Computed values

ThPuBr6 [R-3, No. 148] | r2SCAN+rVV10 | Th local moment 0.10 μ_B | Pu local moment 5.46 μ_B
ScFe2B2 [I4/mmm, No. 139] | DFT-r2SCAN | Sc local moment -0.08 μ_B | Fe local moment 1.91 μ_B | B local moment -0.09 μ_B
Cs2AcUS4 [P2/m, No. 10] | r2SCAN+rVV10 | U local moment 2.62 μ_B
Pb2CrF7 [P21/c, No. 14] | r2SCAN+U | Cr local moment 2.39 μ_B
C8H23Cl2N3V [Cc, No. 9] | r2SCAN+rVV10 | V local moment 0.76 μ_B
Co2Ni5Pd [Immm, No. 71] | DFT-r2SCAN | Co local moment 2.06 μ_B | Pd local moment 0.23 μ_B
RbCeZnSe3 [Cmcm, No. 63] | r2SCAN+rVV10 | Ce local moment 1.01 μ_B
Ti12Al3Sn [Pmmm] | DFT-r2SCAN | Sn local moment -0.04 μ_B
Na3Cr2SbS6 [C2/m, No. 12] | DFT-r2SCAN | Cr local moment 2.82 μ_B
PdPt2Cu [P4/mmm] | DFT-r2SCAN | Pd local moment 0.18 μ_B | Pt local moment 0.13 μ_B | Cu local moment 0.05 μ_B
Ba2Eu2Sb2O [I4/mmm, No. 139] | r2SCAN+rVV10 | Eu local moment 6.67 μ_B | Sb local moment -0.06 μ_B | O local moment -0.08 μ_B
CoNi12Sb3 [P4/mmm, No. 123] | DFT-r2SCAN | Co local moment 2.11 μ_B
Rb3MnH8 [P63mc, No. 186] | DFT-r2SCAN | Mn local moment 1.59 μ_B
MgWF6 [R-3, No. 148] | r2SCAN+U | W local moment 0.96 μ_B
CaAmV2O8 [I-4m2, No. 119] | DFT-r2SCAN | Am local moment 4.67 μ_B
Eu2RhIr3 [R-3m, No. 166] | DFT-r2SCAN | Eu local moment 6.69 μ_B | Rh local moment -0.26 μ_B | Ir local moment -0.41 μ_B
Rb6HgF12 [R-3, No. 148] | DFT-r2SCAN | Hg local moment -0.29 μ_B
Ca5LaIn3 [P63/mcm, No. 193] | DFT-r2SCAN | La local moment 0.21 μ_B | In local moment 0.05 μ_B
K2UPuO6 [Fm-3m, No. 225] | r2SCAN+U | U local moment 0.04 μ_B | Pu local moment 3.54 μ_B
Fr2AmBr4 [I4/mmm, No. 139] | r2SCAN+rVV10 | Am local moment 6.56 μ_B
C15H17CuN5O [P21, No. 4] | r2SCAN+rVV10 | Cu local moment 0.59 μ_B | O local moment 0.06 μ_B
CuNiF4 [Cmmm, No. 65] | r2SCAN+U | Cu local moment -0.82 μ_B | Ni local moment 1.74 μ_B
V2FeB2 [Immm, No. 71] | DFT-r2SCAN | V local moment 0.08 μ_B | Fe local moment 1.77 μ_B
Li2AgNpCl8 [P-1, No. 2] | r2SCAN+U | Ag local moment -0.38 μ_B | Np local moment 2.85 μ_B
In8IrO8 [Fm-3m] | DFT-r2SCAN | Ir local moment -0.05 μ_B | O local moment 0.05 μ_B
Zr5Ga2Sn [I4/mcm, No. 140] | DFT-r2SCAN | Ga local moment -0.04 μ_B | Sn local moment -0.07 μ_B
RbCdFe2Cl8 [C2/m, No. 12] | r2SCAN+U+rVV10 | Fe local moment 3.71 μ_B
V5Mn4Pd [P4/mmm, No. 123] | DFT-r2SCAN | Pd local moment 0.13 μ_B
Ba2MnScTe5 [Cmc21] | r2SCAN+rVV10 | Mn local moment 4.06 μ_B
Rb4NaZn3F12 [Im-3m, No. 229] | DFT-r2SCAN | Zn local moment 0.12 μ_B
CuNpBr6 [C2, No. 5] | r2SCAN+U+rVV10 | Cu local moment -0.44 μ_B | Np local moment 2.90 μ_B
InNp2F8 [C2/m, No. 12] | DFT-r2SCAN | Np local moment 3.06 μ_B